With r2SCAN, we obtain for LaScPd2Sn2 (space group P-3m1) a bulk modulus of 92 GPa.

Calculations on Yb2WO6 (space group P2/c) with r2SCAN yield an other spins edge below the valence band top of 0.48 eV and an other spins edge above the conduction band bottom of 2.47 eV.